Computed values

In5Ga2AlN8 (space group P3m1), C substituting for N (site 2 of 8), 1 in 24
functional: r²SCAN
a-axis lattice constant: 3.392 Å
length of lattice vector c: 22.32 Å
average bond length at the dopant site (4 nearest neighbors): 2.142 Å
atomic volume change ΔΩ/Ω0: 0.278 %

BeLa3CrS7 (space group P63), neutral S vacancy (site 2 of 3), 24-atom cell
functional: TM
remark: not the ground state; doubtful
calculated maximum bandgap in the neighbourhood of the Fermi energy: 0.263 eV

Fe2O3 (space group R-3c), Co substituting for Fe, 1 in 16
functional: PBEsol
DOS within ~0.4 eV of EF: 0.720 states/eV per atom
spin polarization around the Fermi energy: -76.75 %
total spin magnetic moment of the cell: 15 μB
largest on-site spin moment: 0.952 μB

PdHf2Si2 (space group C2/m, no. 12)
functional: r²SCAN
DOS within ~0.2 eV of EF: 0.374 states/eV per atom

AlLa3O (space group Pm-3m, no. 221)
functional: AM05
DOS within ~0.4 eV of EF: 0.705 states/eV per atom

Ni2RuW (space group P4/mmm, no. 123), neutral hydrogen in an interstitial position (H_i), 32-atom cell
functional: r²SCAN
maximum host-atom displacement Δr_max: 0.027 Å

Zr3GeO (space group Cmcm, no. 63)
functional: PBEsol
DOS within ~0.2 eV of EF: 0.408 states/eV per atom

ThSi2-type YSi2 (space group I41/amd, no. 141), silicon-site silver (AgSi), 25% Ag
functional: HSEsol
DOS within ~0.4 eV of EF: 0.264 states/eV per atom